Simulation summary

Formula	Space group	System	Theory	Result
rutile VO2	P4_2/mnm, #136	(1 0 0) face, 6.8 Å film	DFT (PBEsol)	average nearest-neighbor distance 1.829 Å; height difference between the highest and lowest nuclei in the film 6.492 Å; closest atom–atom distance 1.776 Å
orthorhombic YSc2N3	Immm, #71	(0 1 0) face, 4.7 Å film	DFT (PBE)	average nearest-neighbor distance 2.172 Å; height difference between the highest and lowest nuclei in the film 2.567 Å; closest atom–atom distance 2.119 Å
trigonal Hf2ZrSe6	P-31m, #162	atomically thin sheet, 3 layers	PBE+D3(BJ)	average nearest-neighbor distance 2.673 Å; geometric thickness (center to center of the outermost atoms) 15.34 Å; average layer spacing d_avg 6.078 Å
hexagonal TiO	P-6m2, #187	(11-20) face, 8.4 Å film	DFT (PBEsol)	average nearest-neighbor distance 2.065 Å; height difference between the highest and lowest nuclei in the film 6.784 Å; closest atom–atom distance 1.981 Å
tetragonal MgTaNbO6	P-42_1m, #113	(1 0 0) face, 9.5 Å film	r2SCAN meta-GGA	average nearest-neighbor distance 1.908 Å; height difference between the highest and lowest nuclei in the film 9.206 Å; closest atom–atom distance 1.787 Å
hcp Li	P6_3/mmc, #194	(0001) face, 10.0 Å film	DFT (PBEsol)	average nearest-neighbor distance 2.983 Å; height difference between the highest and lowest nuclei in the film 7.260 Å; closest atom–atom distance 2.983 Å
corundum-type V2O3	R-3c	(0001) surface, 7.2 Å film	DFT (PBE)	average nearest-neighbor distance 1.879 Å; height difference between the highest and lowest nuclei in the film 5.967 Å; closest atom–atom distance 1.787 Å
rhombohedral In2Al3As5	R3m, #160	(11-20) face, 8.3 Å film	DFT (PBEsol)	average nearest-neighbor distance 2.480 Å; height difference between the highest and lowest nuclei in the film 7.086 Å; closest atom–atom distance 2.430 Å